- WPd7 (space group I4/mmm, no. 139): r2SCAN meta-GGA unscreened plasma energy of free electrons 3.89 eV, least unscreened plasma energy over polarisations 3.83 eV, lowest plasmon 8.48 eV, plasmonic quality −ε1/ε2 at 633 nm 0.42, sunlight absorbed by an opaque piece 31 %, daylight through a 10 nm film 15 %
- La2MgZr (space group P4/mmm, no. 123): r2SCAN meta-GGA unscreened plasma energy of free electrons 4.07 eV, least unscreened plasma energy over polarisations 3.44 eV, lowest plasmon 11.24 eV, plasmonic quality −ε1/ε2 at 633 nm 0.73, sunlight absorbed by an opaque piece 30 %, daylight through a 10 nm film 23 %
- YAu2Al (space group P63/mmc, no. 194): r2SCAN meta-GGA unscreened plasma energy of free electrons 4.74 eV, least unscreened plasma energy over polarisations 3.98 eV, lowest plasmon 13.26 eV, plasmonic quality −ε1/ε2 at 633 nm 0.07, sunlight absorbed by an opaque piece 41 %, daylight through a 10 nm film 35 %
- YbPtZn (space group Pnma, no. 62): r2SCAN meta-GGA unscreened plasma energy of free electrons 3.44 eV, least unscreened plasma energy over polarisations 3.04 eV, lowest plasmon 13.82 eV, plasmonic quality −ε1/ε2 at 633 nm 0.37, sunlight absorbed by an opaque piece 38 %, daylight through a 10 nm film 28 %
- W2Be17 (space group R-3m, no. 166): r2SCAN meta-GGA unscreened plasma energy of free electrons 4.13 eV, least unscreened plasma energy over polarisations 4.08 eV, lowest plasmon 20.77 eV, sunlight absorbed by an opaque piece 43 %, daylight through a 10 nm film 31 %, width of hyperbolic range 0.00 eV
- Ca2Mg5Zn4 (space group Immm): r2SCAN meta-GGA unscreened plasma energy of free electrons 4.68 eV, least unscreened plasma energy over polarisations 4.11 eV, lowest plasmon 11.20 eV, plasmonic quality −ε1/ε2 at 633 nm 1.3, sunlight absorbed by an opaque piece 22 %, daylight through a 10 nm film 26 %
- Sc3CS2 (space group Immm, no. 71): r2SCAN meta-GGA unscreened plasma energy of free electrons 4.15 eV, least unscreened plasma energy over polarisations 3.63 eV, lowest plasmon 1.45 eV, width of clear window above plasmon 0.28 eV, sunlight absorbed by an opaque piece 59 %, daylight through a 10 nm film 51 %
- Ti2Pd9Ge (space group P4/mmm, no. 123): r2SCAN meta-GGA unscreened plasma energy of free electrons 1.93 eV, least unscreened plasma energy over polarisations 1.47 eV, lowest plasmon 20.82 eV, sunlight absorbed by an opaque piece 37 %, daylight through a 10 nm film 11 %, width of hyperbolic range 0.00 eV
- Ca2Pd3Sb (space group R-3m, no. 166): r2SCAN meta-GGA unscreened plasma energy of free electrons 4.68 eV, least unscreened plasma energy over polarisations 3.89 eV, lowest plasmon 10.01 eV, plasmonic quality −ε1/ε2 at 633 nm 0.46, sunlight absorbed by an opaque piece 37 %, daylight through a 10 nm film 39 %
- In2Bi (space group P63/mmc, no. 194): r2SCAN+rVV10 unscreened plasma energy of free electrons 6.42 eV, least unscreened plasma energy over polarisations 6.36 eV, lowest plasmon 11.79 eV, plasmonic quality −ε1/ε2 at 633 nm 0.66, sunlight absorbed by an opaque piece 21 %, daylight through a 10 nm film 11 %
- Pd4AgAu4 (space group I4/mmm, no. 139): r2SCAN meta-GGA unscreened plasma energy of free electrons 5.93 eV, least unscreened plasma energy over polarisations 5.86 eV, lowest plasmon 23.08 eV, plasmonic quality −ε1/ε2 at 633 nm 0.47, sunlight absorbed by an opaque piece 35 %, daylight through a 10 nm film 28 %
- VW6Mo (space group Cmmm, no. 65): r2SCAN meta-GGA unscreened plasma energy of free electrons 6.90 eV, least unscreened plasma energy over polarisations 6.84 eV, lowest plasmon 15.73 eV, plasmonic quality −ε1/ε2 at 633 nm 0.01, sunlight absorbed by an opaque piece 38 %, daylight through a 10 nm film 19 %
- YbFe2Si2 (space group I4/mmm, no. 139): r2SCAN meta-GGA unscreened plasma energy of free electrons 3.35 eV, least unscreened plasma energy over polarisations 3.11 eV, lowest plasmon 17.44 eV, plasmonic quality −ε1/ε2 at 633 nm 0.11, sunlight absorbed by an opaque piece 46 %, daylight through a 10 nm film 35 %
- Sc5SnSe4 (space group I4/m, no. 87): r2SCAN meta-GGA unscreened plasma energy of free electrons 4.19 eV, least unscreened plasma energy over polarisations 4.02 eV, lowest plasmon 17.67 eV, sunlight absorbed by an opaque piece 54 %, daylight through a 10 nm film 40 %, width of hyperbolic range 0.00 eV
- MgHf6In (space group P4/mmm, no. 123): r2SCAN meta-GGA unscreened plasma energy of free electrons 2.68 eV, lowest plasmon 14.28 eV, plasmonic quality −ε1/ε2 at 633 nm 0.13, sunlight absorbed by an opaque piece 39 %, daylight through a 10 nm film 22 %, width of hyperbolic range 0.00 eV
- Mg10ZnIn6 (space group P-31m, no. 162): r2SCAN meta-GGA unscreened plasma energy of free electrons 5.86 eV, least unscreened plasma energy over polarisations 5.68 eV, lowest plasmon 11.40 eV, plasmonic quality −ε1/ε2 at 633 nm 1.6, sunlight absorbed by an opaque piece 16 %, daylight through a 10 nm film 18 %
- Pt3Rh2Se10 (space group P-3m1, no. 164): r2SCAN+rVV10 unscreened plasma energy of free electrons 2.00 eV, least unscreened plasma energy over polarisations 0.97 eV, lowest plasmon 21.37 eV, sunlight absorbed by an opaque piece 48 %, daylight through a 10 nm film 24 %, width of hyperbolic range 0.00 eV
- TiTa2Nb6 (space group C2/m): r2SCAN meta-GGA unscreened plasma energy of free electrons 5.58 eV, least unscreened plasma energy over polarisations 5.29 eV, lowest plasmon 10.32 eV, plasmonic quality −ε1/ε2 at 633 nm 0.32, sunlight absorbed by an opaque piece 31 %, daylight through a 10 nm film 28 %
- Ac2Pd2Au (space group Cmmm, no. 65): r2SCAN meta-GGA unscreened plasma energy of free electrons 4.31 eV, least unscreened plasma energy over polarisations 4.22 eV, lowest plasmon 11.51 eV, plasmonic quality −ε1/ε2 at 633 nm 0.15, sunlight absorbed by an opaque piece 44 %, daylight through a 10 nm film 37 %
- MnPdAu2 (space group P4/mmm, no. 123): r2SCAN meta-GGA unscreened plasma energy of free electrons 5.95 eV, least unscreened plasma energy over polarisations 5.84 eV, plasmonic quality −ε1/ε2 at 633 nm 0.22, sunlight absorbed by an opaque piece 39 %, daylight through a 10 nm film 28 %, width of hyperbolic range 0.00 eV
- VCoAl5 (space group P4/mmm): r2SCAN meta-GGA unscreened plasma energy of free electrons 3.13 eV, least unscreened plasma energy over polarisations 2.92 eV, lowest plasmon 17.30 eV, sunlight absorbed by an opaque piece 47 %, daylight through a 10 nm film 26 %, width of hyperbolic range 0.00 eV
- GdHg (space group Pm-3m, no. 221): r2SCAN meta-GGA unscreened plasma energy of free electrons 4.56 eV, lowest plasmon 12.39 eV, plasmonic quality −ε1/ε2 at 633 nm 0.37, sunlight absorbed by an opaque piece 41 %, daylight through a 10 nm film 33 %, mean interband ε2 from 800 to 2500 nm 31
- La2IrAu (space group P21/m, no. 11): r2SCAN meta-GGA unscreened plasma energy of free electrons 3.85 eV, least unscreened plasma energy over polarisations 3.47 eV, lowest plasmon 11.56 eV, sunlight absorbed by an opaque piece 47 %, daylight through a 10 nm film 25 %, width of hyperbolic range 0.00 eV
- LaRh3Ga2 (space group P6/mmm): r2SCAN meta-GGA unscreened plasma energy of free electrons 5.34 eV, least unscreened plasma energy over polarisations 3.39 eV, lowest plasmon 7.40 eV, plasmonic quality −ε1/ε2 at 633 nm 0.03, sunlight absorbed by an opaque piece 38 %, daylight through a 10 nm film 26 %
- WMnAl2 (space group P4mm, no. 99): r2SCAN meta-GGA unscreened plasma energy of free electrons 3.01 eV, least unscreened plasma energy over polarisations 1.73 eV, lowest plasmon 20.43 eV, interband onset 0.89 eV, sunlight absorbed by an opaque piece 48 %, daylight through a 10 nm film 15 %
- LaCo2Al10 (space group Cmcm, no. 63): r2SCAN meta-GGA unscreened plasma energy of free electrons 2.71 eV, least unscreened plasma energy over polarisations 2.59 eV, lowest plasmon 15.74 eV, sunlight absorbed by an opaque piece 38 %, daylight through a 10 nm film 14 %, width of hyperbolic range 0.00 eV
- Hf2Ir2Al (space group Immm, no. 71): r2SCAN meta-GGA unscreened plasma energy of free electrons 4.46 eV, least unscreened plasma energy over polarisations 3.13 eV, lowest plasmon 18.42 eV, plasmonic quality −ε1/ε2 at 633 nm 0.15, sunlight absorbed by an opaque piece 45 %, daylight through a 10 nm film 41 %
- Y12Pd6Bi (space group Im-3, no. 204): r2SCAN meta-GGA unscreened plasma energy of free electrons 1.60 eV, lowest plasmon 12.25 eV, sunlight absorbed by an opaque piece 46 %, daylight through a 10 nm film 29 %, mean interband ε2 from 800 to 2500 nm 35
- Hf2Pd9Sn (space group P4/mmm, no. 123): r2SCAN meta-GGA unscreened plasma energy of free electrons 2.30 eV, least unscreened plasma energy over polarisations 1.45 eV, sunlight absorbed by an opaque piece 42 %, daylight through a 10 nm film 12 %, width of hyperbolic range 0.00 eV, mean interband ε2 from 800 to 2500 nm 25
- LaSc2In3 (space group P4/mmm, no. 123): r2SCAN meta-GGA unscreened plasma energy of free electrons 2.98 eV, least unscreened plasma energy over polarisations 1.82 eV, lowest plasmon 12.14 eV, plasmonic quality −ε1/ε2 at 633 nm 0.11, sunlight absorbed by an opaque piece 41 %, daylight through a 10 nm film 23 %
- BaNiIrGe2 (space group I-4m2, no. 119): r2SCAN meta-GGA unscreened plasma energy of free electrons 3.61 eV, least unscreened plasma energy over polarisations 2.84 eV, lowest plasmon 12.66 eV, plasmonic quality −ε1/ε2 at 633 nm 0.26, sunlight absorbed by an opaque piece 48 %, daylight through a 10 nm film 37 %
- Sr6PtAg5 (space group Cmmm, no. 65): r2SCAN meta-GGA unscreened plasma energy of free electrons 4.84 eV, least unscreened plasma energy over polarisations 4.71 eV, lowest plasmon 7.53 eV, plasmonic quality −ε1/ε2 at 633 nm 0.02, sunlight absorbed by an opaque piece 41 %, daylight through a 10 nm film 38 %